Relaxed structures from a DFT study of O on C's site at the coherent twin boundary on (111) in C (Fd-3m)

They can include metastable forms and reference structures, such as a clean host or a free molecule. Learned potentials proposed many of the starting structures, and made any amorphous part.

A guest at one site (C431O), relaxed in r2SCAN:
432
Lattice="7.5515 -4.3599 0 0 8.7197 0 0 0 37.0507" pbc="T T T"
C 6.289 -2.181 1.501
C 2.515 -0.001 1.502
C 5.031 -0.001 1.501
C 7.549 -0.002 1.502
C 1.256 2.179 1.502
C 3.773 2.179 1.503
C 6.291 2.178 1.502
C 2.515 4.358 1.501
C 5.032 4.359 1.502
C 7.549 4.359 1.499
C 1.256 6.537 1.501
C 3.773 6.538 1.502
C 7.548 -2.908 2.013
C 3.773 -0.727 2.016
C 6.289 -0.727 2.014
C 2.515 1.452 2.017
C 5.032 1.452 2.016
C 7.549 1.451 2.016
C 1.256 3.631 2.016
C 3.773 3.632 2.016
C 6.293 3.633 2.012
C 2.514 5.81 2.014
C 5.031 5.812 2.016
C 1.256 7.991 2.013
C 6.294 3.634 3.549
C 7.546 -2.908 3.551
C 3.772 -0.728 3.557
C 6.287 -0.727 3.554
C 2.514 1.452 3.558
C 5.033 1.453 3.557
C 7.549 1.45 3.557
C 1.256 3.631 3.557
C 3.775 3.632 3.557
C 2.514 5.809 3.554
C 5.03 5.812 3.557
C 1.255 7.989 3.551
C 5.029 -1.453 4.071
C 7.543 -1.454 4.064
C 1.251 0.722 4.062
C 3.772 0.727 4.075
C 6.29 0.724 4.071
C 2.516 2.904 4.075
C 5.041 2.91 4.06
C 7.55 2.904 4.067
C 1.256 5.082 4.071
C 3.772 5.085 4.071
C 6.289 5.087 4.067
C 2.513 7.26 4.064
C 5.027 -1.452 5.614
C 7.538 -1.453 5.599
C 1.243 0.718 5.595
C 3.773 0.728 5.621
C 6.29 0.724 5.615
C 2.516 2.903 5.621
C 5.046 2.914 5.59
C 7.549 2.9 5.609
C 1.255 5.079 5.614
C 3.772 5.085 5.615
C 6.286 5.088 5.609
C 2.51 7.255 5.599
C 6.282 -2.178 6.125
C 2.5 -0.018 6.101
C 5.028 0.001 6.131
C 7.548 -0.007 6.127
C 1.234 2.174 6.101
C 3.798 2.193 6.125
C 6.298 2.177 6.125
C 2.515 4.354 6.131
C 5.034 4.366 6.125
C 7.54 4.353 6.123
C 1.254 6.53 6.125
C 3.768 6.541 6.127
C 2.438 -0.044 7.617
C 1.181 2.134 7.617
C 4 2.31 7.593
C 3.759 -2.167 7.671
C 6.271 -2.172 7.671
C 5.023 0.015 7.672
C 6.322 2.172 7.674
C 0.002 4.339 7.671
C 2.524 4.342 7.672
C 7.532 4.348 7.668
C 5.042 4.389 7.674
C 1.254 6.517 7.671
O 2.273 1.313 8.014
C 5.027 -2.885 8.192
C 7.512 -2.914 8.184
C 3.748 -0.69 8.193
C 6.285 -0.725 8.192
C 5.056 1.468 8.189
C 1.276 3.591 8.193
C 3.8 3.644 8.189
C 6.293 3.633 8.192
C 0.015 5.796 8.192
C 2.514 5.805 8.192
C 1.232 7.962 8.184
C 5.034 -2.899 9.762
C 1.261 -0.723 9.762
C 3.767 -0.711 9.764
C 6.293 -0.725 9.761
C 0.004 1.454 9.762
C 5.036 1.46 9.763
C 1.268 3.618 9.764
C 3.783 3.632 9.763
C 6.296 3.635 9.762
C 0.006 5.81 9.762
C 2.519 5.813 9.761
C 2.529 1.46 10.039
C 3.775 -2.173 10.278
C 6.296 -2.177 10.282
C 0.002 0.001 10.278
C 2.518 0.004 10.312
C 5.035 0.006 10.277
C 1.262 2.179 10.312
C 3.785 2.185 10.304
C 6.296 2.181 10.281
C 0.005 4.356 10.278
C 2.523 4.357 10.277
C 5.037 4.362 10.281
C 1.263 6.541 10.282
C 3.777 -2.178 11.825
C 6.294 -2.177 11.826
C 0.002 0.001 11.825
C 5.037 0.002 11.823
C 6.298 2.182 11.826
C 0.002 4.36 11.825
C 2.52 4.361 11.823
C 5.039 4.363 11.826
C 1.261 6.54 11.826
C 2.518 -0.017 11.852
C 1.244 2.189 11.852
C 3.796 2.192 11.85
C 6.295 -3.631 12.339
C 5.036 -1.451 12.337
C 3.782 0.727 12.349
C 6.296 0.728 12.337
C 2.52 2.912 12.349
C 1.261 5.087 12.337
C 3.779 5.088 12.337
C 0.003 7.267 12.339
C 7.547 -1.448 12.353
C 1.257 0.726 12.35
C 5.045 2.913 12.353
C 2.519 7.26 12.353
C 6.295 -3.631 13.882
C 5.036 -1.452 13.882
C 7.549 -1.449 13.889
C 1.258 0.727 13.887
C 3.78 0.727 13.886
C 6.295 0.728 13.881
C 2.52 2.91 13.886
C 5.042 2.911 13.889
C 1.261 5.087 13.882
C 3.778 5.088 13.881
C 0.003 7.268 13.882
C 2.519 7.262 13.889
C 5.036 -2.905 14.395
C 1.26 -0.727 14.399
C 3.778 -0.727 14.398
C 6.293 -0.724 14.399
C 0 1.455 14.399
C 2.519 1.455 14.397
C 5.038 1.455 14.398
C 1.259 3.635 14.398
C 3.779 3.636 14.398
C 6.297 3.636 14.399
C 0.002 5.814 14.395
C 2.519 5.812 14.399
C 5.036 -2.905 15.937
C 1.26 -0.726 15.939
C 3.778 -0.726 15.938
C 6.293 -0.725 15.938
C 0.001 1.455 15.939
C 2.519 1.454 15.937
C 5.037 1.455 15.938
C 1.26 3.635 15.938
C 3.778 3.635 15.938
C 6.296 3.635 15.939
C 0.002 5.814 15.937
C 2.519 5.812 15.938
C 3.777 -2.179 16.451
C 6.294 -2.178 16.451
C 0.002 0.001 16.452
C 2.519 0.001 16.451
C 5.036 0.001 16.452
C 1.26 2.181 16.451
C 3.778 2.181 16.451
C 6.295 2.181 16.451
C 0.001 4.361 16.451
C 2.519 4.361 16.452
C 5.037 4.361 16.451
C 1.26 6.54 16.451
C 3.777 -2.179 17.991
C 6.294 -2.179 17.991
C 0.002 0.001 17.992
C 2.519 0.001 17.991
C 5.036 0.001 17.992
C 1.26 2.181 17.991
C 3.777 2.181 17.991
C 6.295 2.181 17.991
C 0.001 4.361 17.991
C 2.519 4.36 17.992
C 5.036 4.361 17.991
C 1.26 6.54 17.991
C 6.294 -3.632 18.505
C 2.519 -1.453 18.504
C 5.036 -1.452 18.505
C 1.26 0.728 18.505
C 3.777 0.728 18.504
C 6.294 0.728 18.505
C 0.001 2.908 18.504
C 2.519 2.907 18.504
C 5.036 2.908 18.504
C 1.26 5.087 18.505
C 3.777 5.087 18.505
C 0.001 7.267 18.505
C 6.294 -3.632 20.045
C 2.518 -1.453 20.044
C 5.035 -1.453 20.045
C 1.26 0.727 20.045
C 3.777 0.727 20.044
C 6.294 0.727 20.045
C 0.001 2.907 20.044
C 2.518 2.907 20.044
C 5.035 2.907 20.044
C 1.26 5.087 20.045
C 3.777 5.087 20.045
C 0.001 7.267 20.045
C 5.035 -2.906 20.558
C 1.26 -0.726 20.558
C 3.777 -0.726 20.558
C 6.294 -0.726 20.558
C 0.001 1.454 20.558
C 2.518 1.454 20.558
C 5.035 1.454 20.558
C 1.26 3.634 20.558
C 3.777 3.634 20.558
C 6.294 3.634 20.558
C 0.001 5.814 20.558
C 2.518 5.814 20.558
C 5.035 -2.906 22.098
C 1.259 -0.726 22.098
C 3.776 -0.726 22.098
C 6.294 -0.726 22.098
C 0.001 1.454 22.098
C 2.518 1.454 22.098
C 5.035 1.454 22.098
C 1.259 3.634 22.098
C 3.776 3.634 22.098
C 6.294 3.634 22.098
C 0.001 5.814 22.098
C 2.518 5.814 22.098
C 3.776 -2.18 22.611
C 6.293 -2.18 22.611
C 0.001 0 22.611
C 2.518 0 22.611
C 5.035 0 22.611
C 1.259 2.18 22.611
C 3.776 2.18 22.611
C 6.293 2.18 22.611
C 0.001 4.36 22.611
C 2.518 4.36 22.611
C 5.035 4.36 22.611
C 1.259 6.54 22.611
C 3.776 -2.18 24.151
C 6.293 -2.18 24.151
C 0 0 24.151
C 2.517 0 24.151
C 5.035 0 24.151
C 1.259 2.18 24.151
C 3.776 2.18 24.151
C 6.293 2.18 24.151
C 0 4.36 24.151
C 2.517 4.36 24.151
C 5.035 4.36 24.151
C 1.259 6.54 24.151
C 6.293 -3.633 24.664
C 2.517 -1.453 24.664
C 5.034 -1.453 24.664
C 1.259 0.727 24.664
C 3.776 0.727 24.664
C 6.293 0.727 24.664
C 0 2.907 24.664
C 2.517 2.907 24.664
C 5.034 2.907 24.664
C 1.259 5.087 24.664
C 3.776 5.087 24.664
C 0 7.267 24.664
C 6.293 -3.633 26.203
C 2.517 -1.453 26.203
C 5.034 -1.453 26.203
C 1.258 0.727 26.203
C 3.776 0.727 26.203
C 6.293 0.727 26.203
C 0 2.907 26.203
C 2.517 2.907 26.203
C 5.034 2.907 26.203
C 1.258 5.086 26.203
C 3.776 5.086 26.203
C 0 7.266 26.203
C 5.034 -2.907 26.72
C 1.258 -0.727 26.72
C 3.775 -0.727 26.72
C 6.293 -0.727 26.72
C 0 1.453 26.72
C 2.517 1.453 26.72
C 5.034 1.453 26.72
C 1.258 3.633 26.72
C 3.775 3.633 26.72
C 6.293 3.633 26.72
C 0 5.813 26.72
C 2.517 5.813 26.72
C 5.034 -2.907 28.284
C 1.258 -0.727 28.284
C 3.775 -0.727 28.284
C 6.292 -0.727 28.284
C -0.001 1.453 28.284
C 2.516 1.453 28.284
C 5.034 1.453 28.284
C 1.258 3.633 28.284
C 3.775 3.633 28.284
C 6.292 3.633 28.284
C -0.001 5.813 28.284
C 2.516 5.813 28.284
C 6.292 -3.634 28.801
C 2.516 -1.454 28.801
C 5.034 -1.454 28.801
C 7.551 -1.454 28.801
C 1.258 0.726 28.801
C 3.775 0.726 28.801
C 6.292 0.726 28.801
C 2.516 2.906 28.801
C 5.034 2.906 28.801
C 7.551 2.906 28.801
C 1.258 5.086 28.801
C 3.775 5.086 28.801
C 5.033 -1.454 30.339
C 7.55 -1.454 30.339
C 1.257 0.726 30.339
C 3.775 0.726 30.339
C 6.292 0.726 30.339
C 2.516 2.906 30.339
C 5.033 2.906 30.339
C 7.55 2.906 30.339
C 1.258 5.086 30.339
C 3.775 5.086 30.339
C 6.292 5.086 30.339
C 2.516 7.266 30.339
C 6.292 -2.181 30.853
C 2.516 -0.001 30.853
C 5.033 -0.001 30.853
C 7.55 -0.001 30.853
C 1.257 2.179 30.853
C 3.775 2.179 30.853
C 6.292 2.179 30.853
C 2.516 4.359 30.853
C 5.033 4.359 30.853
C 7.55 4.359 30.853
C 1.257 6.539 30.853
C 3.775 6.539 30.853
C 6.291 -2.181 32.393
C 2.516 -0.001 32.393
C 5.033 -0.001 32.393
C 7.55 -0.001 32.393
C 1.257 2.179 32.393
C 3.774 2.179 32.393
C 6.291 2.179 32.393
C 2.516 4.359 32.393
C 5.033 4.359 32.393
C 7.55 4.359 32.393
C 1.257 6.539 32.393
C 3.774 6.539 32.393
C 7.55 -2.907 32.906
C 3.774 -0.727 32.906
C 6.291 -0.727 32.906
C 2.516 1.452 32.906
C 5.033 1.452 32.906
C 7.55 1.452 32.906
C 1.257 3.632 32.906
C 3.774 3.632 32.906
C 6.291 3.632 32.906
C 2.516 5.812 32.906
C 5.033 5.812 32.906
C 1.257 7.992 32.906
C 7.55 -2.908 34.446
C 3.774 -0.728 34.446
C 6.291 -0.728 34.446
C 2.515 1.452 34.446
C 5.032 1.452 34.446
C 7.55 1.452 34.446
C 1.257 3.632 34.446
C 3.774 3.632 34.446
C 6.291 3.632 34.446
C 2.515 5.812 34.446
C 5.032 5.812 34.446
C 1.257 7.992 34.446
C 5.032 -1.454 34.959
C 7.55 -1.454 34.959
C 1.257 0.726 34.959
C 3.774 0.726 34.959
C 6.291 0.726 34.959
C 2.515 2.905 34.959
C 5.032 2.906 34.959
C 7.549 2.905 34.959
C 1.257 5.085 34.959
C 3.774 5.085 34.959
C 6.291 5.086 34.959
C 2.515 7.265 34.959
C 5.032 -1.454 36.499
C 7.549 -1.455 36.499
C 1.257 0.726 36.499
C 3.773 0.726 36.499
C 6.291 0.725 36.499
C 2.515 2.905 36.499
C 5.032 2.905 36.5
C 7.549 2.905 36.499
C 1.256 5.085 36.499
C 3.773 5.085 36.499
C 6.29 5.085 36.499
C 2.515 7.265 36.499
C 6.29 -2.181 37.012
C 2.515 -0.001 37.012
C 5.032 -0.001 37.012
C 7.549 -0.002 37.013
C 1.256 2.179 37.012
C 3.773 2.179 37.013
C 6.291 2.178 37.013
C 2.515 4.358 37.012
C 5.032 4.359 37.013
C 7.55 4.359 37.011
C 1.256 6.538 37.012
C 3.773 6.539 37.013

A guest at one site (C431O), relaxed in r2SCAN:
432
Lattice="7.5515 -4.3599 0 0 8.7197 0 0 0 37.0507" pbc="T T T"
C 6.289 -2.181 1.5
C 2.516 -0.001 1.5
C 5.032 -0.002 1.503
C 7.549 -0.004 1.499
C 1.257 2.18 1.5
C 3.775 2.18 1.499
C 6.29 2.176 1.499
C 2.514 4.358 1.503
C 5.03 4.359 1.499
C 7.549 4.358 1.501
C 1.256 6.536 1.5
C 3.771 6.539 1.499
C 7.549 -2.906 2.012
C 3.773 -0.728 2.016
C 6.29 -0.729 2.016
C 7.548 1.446 2.009
C 2.52 1.455 2.009
C 5.032 1.451 2.016
C 1.256 3.632 2.016
C 3.773 3.632 2.016
C 6.287 3.63 2.011
C 2.514 5.812 2.016
C 5.026 5.814 2.009
C 1.258 7.99 2.012
C 7.548 -2.904 3.549
C 7.547 1.443 3.545
C 2.522 1.456 3.546
C 6.285 3.628 3.547
C 5.023 5.815 3.545
C 1.259 7.989 3.549
C 3.774 -0.729 3.561
C 6.29 -0.729 3.561
C 5.032 1.451 3.56
C 1.256 3.632 3.561
C 3.772 3.632 3.56
C 2.513 5.812 3.561
C 1.273 0.735 4.047
C 7.546 2.886 4.045
C 6.272 5.092 4.045
C 5.032 -1.457 4.073
C 7.549 -1.454 4.074
C 3.774 0.725 4.073
C 6.29 0.723 4.073
C 2.515 2.906 4.073
C 5.029 2.904 4.072
C 1.254 5.087 4.073
C 3.771 5.085 4.073
C 2.515 7.265 4.074
C 2.515 -1.453 5.621
C 5.037 -1.462 5.621
C 1.254 0.724 5.587
C 3.771 0.723 5.619
C 6.29 0.727 5.62
C -0.001 2.904 5.621
C 2.512 2.905 5.619
C 5.03 2.904 5.618
C 7.542 2.905 5.588
C 1.252 5.093 5.621
C 3.774 5.083 5.62
C 6.287 5.079 5.588
C 7.541 4.354 5.849
C 6.303 -2.197 6.133
C 2.511 -0.003 6.134
C 5.034 -0.009 6.134
C 7.548 0.002 6.136
C 1.253 2.176 6.134
C 3.771 2.177 6.134
C 6.286 2.183 6.134
C 2.51 4.364 6.134
C 5.034 4.352 6.134
C 3.776 6.536 6.136
C 1.249 6.557 6.133
C 3.781 -2.183 7.681
C 6.317 -2.22 7.68
C 2.551 0.007 7.687
C 5.039 -0.024 7.678
C 1.281 2.205 7.687
C 3.773 2.179 7.679
C 6.269 2.168 7.686
C 5.012 4.345 7.686
C 0 4.366 7.681
C 2.498 4.375 7.678
C 1.236 6.581 7.68
O 0.232 0.134 7.848
C 3.793 -0.735 8.199
C 6.306 -0.742 8.2
C 5.026 1.421 8.196
C 2.534 1.463 8.204
C 7.542 1.471 8.205
C 3.744 3.642 8.196
C 1.26 3.653 8.199
C 2.511 5.832 8.2
C 5.044 5.796 8.205
C 1.328 -0.682 8.255
C 0.074 1.491 8.255
C 6.053 3.494 8.301
C 5.041 -2.91 9.771
C 1.282 -0.723 9.794
C 3.785 -0.729 9.772
C 6.298 -0.727 9.769
C 5.035 1.443 9.769
C 0.015 1.472 9.794
C 2.526 1.458 9.775
C 1.262 3.643 9.772
C 3.767 3.638 9.769
C 6.259 3.613 9.772
C 0 5.82 9.771
C 2.52 5.818 9.769
C 3.781 -2.18 10.287
C 6.297 -2.176 10.293
C 0.002 0.001 10.278
C 2.532 0.005 10.301
C 5.038 -0.003 10.288
C 1.27 2.19 10.301
C 3.779 2.182 10.288
C 6.289 2.172 10.301
C 0.003 4.364 10.287
C 2.517 4.365 10.288
C 5.025 4.361 10.301
C 1.264 6.541 10.293
C 3.779 -2.179 11.829
C 6.295 -2.178 11.831
C 0.001 0 11.824
C 2.526 0.004 11.835
C 5.038 0 11.83
C 1.266 2.185 11.835
C 3.78 2.182 11.83
C 6.294 2.176 11.834
C 0.003 4.362 11.829
C 2.519 4.363 11.83
C 5.032 4.362 11.834
C 1.262 6.541 11.831
C 6.294 -3.632 12.342
C 2.521 -1.452 12.344
C 5.037 -1.452 12.344
C 1.262 0.729 12.342
C 3.781 0.729 12.346
C 6.295 0.726 12.346
C 0.004 2.909 12.344
C 2.522 2.91 12.346
C 5.036 2.908 12.346
C 1.261 5.088 12.344
C 3.776 5.089 12.346
C 0.002 7.267 12.342
C 6.296 -3.632 13.883
C 2.52 -1.452 13.884
C 5.037 -1.452 13.884
C 1.261 0.728 13.883
C 3.78 0.729 13.885
C 6.295 0.727 13.885
C 0.003 2.908 13.884
C 2.521 2.909 13.885
C 5.037 2.908 13.885
C 1.261 5.088 13.884
C 3.777 5.089 13.885
C 0.002 7.268 13.883
C 5.037 -2.905 14.397
C 1.261 -0.725 14.396
C 3.779 -0.725 14.398
C 6.295 -0.726 14.398
C 0.002 1.455 14.396
C 2.52 1.455 14.397
C 5.037 1.455 14.399
C 1.261 3.635 14.398
C 3.778 3.635 14.399
C 6.295 3.635 14.397
C 0.002 5.814 14.397
C 2.519 5.815 14.398
C 5.037 -2.906 15.937
C 1.261 -0.725 15.937
C 3.778 -0.725 15.937
C 6.295 -0.726 15.938
C 0.002 1.454 15.937
C 2.519 1.454 15.937
C 5.037 1.454 15.938
C 1.261 3.634 15.937
C 3.778 3.635 15.938
C 6.295 3.634 15.937
C 0.002 5.814 15.937
C 2.519 5.815 15.938
C 3.778 -2.179 16.451
C 6.295 -2.179 16.451
C 0.002 0.001 16.45
C 2.519 0.001 16.45
C 5.036 0.001 16.451
C 1.261 2.181 16.45
C 3.778 2.181 16.451
C 6.295 2.181 16.451
C 0.002 4.361 16.451
C 2.519 4.361 16.451
C 5.037 4.361 16.451
C 1.26 6.541 16.451
C 3.777 -2.179 17.991
C 6.295 -2.179 17.991
C 0.002 0.001 17.99
C 2.519 0.001 17.99
C 5.036 0.001 17.991
C 1.26 2.181 17.99
C 3.777 2.181 17.991
C 6.295 2.181 17.991
C 0.002 4.361 17.991
C 2.519 4.361 17.991
C 5.036 4.361 17.991
C 1.26 6.541 17.991
C 6.295 -3.632 18.504
C 2.519 -1.452 18.504
C 5.036 -1.452 18.504
C 1.26 0.728 18.504
C 3.777 0.727 18.504
C 6.295 0.728 18.504
C 0.002 2.907 18.504
C 2.519 2.907 18.504
C 5.036 2.907 18.504
C 1.26 5.087 18.504
C 3.777 5.087 18.504
C 0.002 7.267 18.504
C 6.294 -3.633 20.044
C 2.518 -1.453 20.044
C 5.036 -1.453 20.044
C 1.26 0.727 20.044
C 3.777 0.727 20.044
C 6.294 0.727 20.044
C 0.001 2.907 20.044
C 2.518 2.907 20.044
C 5.036 2.907 20.044
C 1.26 5.087 20.044
C 3.777 5.087 20.044
C 0.001 7.267 20.044
C 5.036 -2.906 20.557
C 1.26 -0.726 20.557
C 3.777 -0.726 20.557
C 6.294 -0.726 20.557
C 0.001 1.454 20.557
C 2.518 1.454 20.557
C 5.035 1.454 20.557
C 1.26 3.634 20.557
C 3.777 3.634 20.557
C 6.294 3.634 20.557
C 0.001 5.814 20.557
C 2.518 5.814 20.557
C 5.035 -2.906 22.097
C 1.259 -0.726 22.097
C 3.777 -0.726 22.097
C 6.294 -0.726 22.097
C 0.001 1.454 22.097
C 2.518 1.454 22.097
C 5.035 1.454 22.097
C 1.259 3.634 22.097
C 3.777 3.634 22.097
C 6.294 3.634 22.097
C 0.001 5.814 22.097
C 2.518 5.814 22.097
C 3.776 -2.18 22.61
C 6.294 -2.18 22.61
C 0.001 0 22.61
C 2.518 0 22.61
C 5.035 0 22.61
C 1.259 2.18 22.61
C 3.776 2.18 22.61
C 6.294 2.18 22.61
C 0.001 4.36 22.61
C 2.518 4.36 22.61
C 5.035 4.36 22.61
C 1.259 6.54 22.61
C 3.776 -2.18 24.15
C 6.293 -2.18 24.15
C 0 0 24.15
C 2.518 0 24.15
C 5.035 0 24.15
C 1.259 2.18 24.15
C 3.776 2.18 24.15
C 6.293 2.18 24.15
C 0 4.36 24.15
C 2.518 4.36 24.15
C 5.035 4.36 24.15
C 1.259 6.54 24.15
C 6.293 -3.633 24.663
C 2.517 -1.453 24.663
C 5.035 -1.453 24.663
C 1.259 0.727 24.663
C 3.776 0.727 24.663
C 6.293 0.727 24.663
C 0 2.907 24.663
C 2.517 2.907 24.663
C 5.035 2.907 24.663
C 1.259 5.087 24.663
C 3.776 5.087 24.663
C 0 7.267 24.663
C 6.293 -3.633 26.202
C 2.517 -1.453 26.202
C 5.034 -1.453 26.202
C 1.258 0.727 26.202
C 3.776 0.727 26.202
C 6.293 0.727 26.202
C 0 2.906 26.202
C 2.517 2.906 26.202
C 5.034 2.906 26.202
C 1.258 5.086 26.202
C 3.776 5.086 26.202
C 0 7.266 26.202
C 5.034 -2.907 26.719
C 1.258 -0.727 26.719
C 3.776 -0.727 26.719
C 6.293 -0.727 26.719
C 0 1.453 26.719
C 2.517 1.453 26.719
C 5.034 1.453 26.719
C 1.258 3.633 26.719
C 3.776 3.633 26.719
C 6.293 3.633 26.719
C 0 5.813 26.719
C 2.517 5.813 26.719
C 5.034 -2.907 28.283
C 1.258 -0.727 28.283
C 3.775 -0.727 28.283
C 6.292 -0.727 28.283
C -0.001 1.453 28.283
C 2.517 1.453 28.283
C 5.034 1.453 28.283
C 1.258 3.633 28.283
C 3.775 3.633 28.283
C 6.292 3.633 28.283
C -0.001 5.813 28.283
C 2.517 5.813 28.283
C 6.292 -3.634 28.799
C 2.516 -1.454 28.799
C 5.034 -1.454 28.799
C 1.258 0.726 28.799
C 3.775 0.726 28.799
C 6.292 0.726 28.799
C -0.001 2.906 28.799
C 2.516 2.906 28.799
C 5.034 2.906 28.799
C 1.258 5.086 28.799
C 3.775 5.086 28.799
C -0.001 7.266 28.799
C 5.033 -1.454 30.338
C 7.55 -1.454 30.338
C 1.258 0.726 30.338
C 3.775 0.726 30.338
C 6.292 0.726 30.338
C 2.516 2.906 30.338
C 5.033 2.906 30.338
C 7.55 2.906 30.338
C 1.258 5.086 30.338
C 3.775 5.086 30.338
C 6.292 5.086 30.338
C 2.516 7.266 30.338
C 6.292 -2.181 30.851
C 2.516 -0.001 30.851
C 5.033 -0.001 30.851
C 7.55 -0.001 30.851
C 1.257 2.179 30.851
C 3.775 2.179 30.851
C 6.292 2.179 30.851
C 2.516 4.359 30.851
C 5.033 4.359 30.851
C 7.55 4.359 30.851
C 1.257 6.539 30.851
C 3.775 6.539 30.851
C 6.291 -2.181 32.391
C 2.516 -0.001 32.391
C 5.033 -0.001 32.391
C 7.55 -0.001 32.391
C 1.257 2.179 32.391
C 3.774 2.179 32.391
C 6.291 2.179 32.391
C 2.516 4.359 32.391
C 5.033 4.359 32.391
C 7.55 4.359 32.391
C 1.257 6.539 32.391
C 3.774 6.539 32.391
C 7.55 -2.908 32.904
C 3.774 -0.728 32.904
C 6.291 -0.728 32.904
C 2.516 1.452 32.905
C 5.033 1.452 32.904
C 7.55 1.452 32.905
C 1.257 3.632 32.904
C 3.774 3.632 32.904
C 6.291 3.632 32.904
C 2.515 5.812 32.904
C 5.033 5.812 32.905
C 1.257 7.992 32.904
C 7.55 -2.908 34.444
C 3.774 -0.728 34.444
C 6.291 -0.728 34.444
C 2.515 1.452 34.445
C 5.033 1.452 34.444
C 7.55 1.452 34.445
C 1.257 3.632 34.444
C 3.774 3.632 34.444
C 6.291 3.632 34.444
C 2.515 5.812 34.444
C 5.032 5.812 34.445
C 1.257 7.992 34.444
C 5.032 -1.454 34.958
C 7.549 -1.455 34.957
C 1.257 0.725 34.958
C 3.774 0.725 34.958
C 6.291 0.725 34.958
C 2.515 2.906 34.958
C 5.033 2.905 34.957
C 7.549 2.905 34.958
C 1.257 5.085 34.958
C 3.773 5.085 34.958
C 6.291 5.085 34.958
C 2.515 7.265 34.957
C 5.031 -1.454 36.498
C 7.549 -1.455 36.497
C 1.257 0.725 36.498
C 3.774 0.725 36.498
C 6.291 0.724 36.498
C 2.515 2.906 36.498
C 5.032 2.905 36.496
C 7.549 2.905 36.498
C 1.256 5.084 36.498
C 3.773 5.085 36.498
C 6.29 5.085 36.498
C 2.514 7.265 36.497
C 6.29 -2.181 37.011
C 2.516 -0.001 37.011
C 5.032 -0.002 37.012
C 7.549 -0.003 37.01
C 1.257 2.179 37.011
C 3.775 2.179 37.01
C 6.29 2.178 37.01
C 2.515 4.359 37.012
C 5.031 4.359 37.01
C 7.549 4.358 37.011
C 1.256 6.538 37.011
C 3.772 6.539 37.01
